Simulation summary

[PBEsol on r2SCAN geometries] TiB2 (space group P6/mmm), interstitial Pt (remark: not checked against measurements; may not be converged with the cell's size; it pushes an atom of B off its site): E_sol(Pt) vs. bulk Pt = 9.67 eV
[harmonic transition-state theory on r2SCAN+rVV10//rev-vdW-DF2] the reaction Mo(acac)2* + O* → Mo(acac)* + CH3C(O)2CHC(CH3)O* on Mo(111), acac: acetylacetonate (remark: the same calculation in rev-vdW-DF2 missed its lab check on barriers): base-10 logarithm of the per-site forward rate constant in s⁻¹ at 200 °C and unit coverages = -3.5, base-10 logarithm of the per-site forward rate constant in s⁻¹ at 300 °C and unit coverages = -0.6, base-10 logarithm of the per-site forward rate constant in s⁻¹ at 400 °C and unit coverages = 1.4, log10 of the reverse rate coefficient in s⁻¹ per surface site at 300 °C, for unit coverages of the reacting species = 4.8
[HSE06] HfO2/SiO2/Si0.75Ge0.25(001) (channel strained to Si), Ge atom (bonded to 1 B at 2.08 Å, 2 Si at 2.38 to 2.40 Å and 1 Ge at 2.43 Å; bonded to the added B; 1.7 Å into the Si0.75Ge0.25 from the Si0.75Ge0.25/SiO2 interface at the channel's lower face) at a Si dangling bond (backed by two Ge and one O) with B in place of the Si (charge 0; 0.9 Å into the Si0.75Ge0.25 from the Si0.75Ge0.25/SiO2 interface at the channel's lower face) in a stack (remark: one small model of the interface; the alloy is an ordered stand-in): ground-state IAO charge of Ge = -0.06 e
[HSE06] a Si dangling bond (backed by three O) with added O near the interface of SiO2 on Si(110), 4.3 Å into the amorphous SiO2 from interface 2 (remark: one site in one model): net magnetic moment (spin only) in charge state -1 = 0.00 Bohr magnetons, O–Si bond length, the shortest bond of the O atom, in charge state -1 = 1.528 Å, net atomic charge on the O atom from IAO population analysis, charge state -1 = -1.04 e
[r2SCAN] ZnTe (space group F-43m), Cl on Te's site next to interstitial H, charge 0, C2v symmetry, local vibrational mode: the 3rd highest of 4, a bend or wag of H across its bonds to Zn and Zn: proportion of the vibrational mode's kinetic energy localised on the hydrogen of the defect = 0.99, angle of the mode eigenvector to a ⟨110⟩ axis at the defect's hydrogen atom = 0 degrees
[r2SCAN] In-Ga-Zn oxide (amorphous, 2:1:3 metal atomic ratio), O atom (bonded to 1 In, 1 Ga and 2 Zn; 3.45 Å from the defect) at two interstitial H from a split H2 (charge 0; as one H on metal and a hydroxyl; the metals nearest to either H are Zn at 1.7 Å, Zn at 1.8 Å, Zn at 2.2 Å, In at 2.6 Å and In at 2.8 Å) (remark: not checked against measurements; a learned potential made the glass; with the core hole its sign may differ): O 1s XPS binding energy shift (initial-state approximation) referenced to the mean of all O sites in the defect-free film = -0.06 eV, initial-state chemical shift of the O 1s XPS binding energy from the same atom's defect-free value = -0.03 eV
[transition-state theory on r2SCAN on r2SCAN+rVV10 geometries] vitreous MgAl2O4, one Ne atom (remark: not checked against measurements; a learned potential made the glass; uncertain by an order of magnitude or more; a real film may be far more permeable): log₁₀[P/(mol m⁻¹ s⁻¹ Pa⁻¹)] for the dilute gas at 25 °C, 5-cell median = -57.5, log₁₀[P/(mol m⁻¹ s⁻¹ Pa⁻¹)] for the dilute gas at 200 °C, 5-cell median = -41.5, log₁₀[P/(mol m⁻¹ s⁻¹ Pa⁻¹)] for the dilute gas at 400 °C, 5-cell median = -33.4
[r2SCAN+rVV10] vitreous Si4O5N2, reaction Si-O + H2 → Si-H + H-O of one molecule with one Si-O bond, for one 1.69 Å bond between the attacked Si (bound to 3 N, 1 O) and the leaving O (bound to 2 Si, bond angle 94°), selected for a low-energy transition state (remark: this method missed its lab check on reaction energies; a learned potential made the glass): reaction free energy (25 °C, 1 bar of each gas) = 0.49 eV, reaction free energy (400 °C, 1 bar of each gas) = 0.95 eV, reaction free energy (900 °C, 1 bar of each gas) = 1.57 eV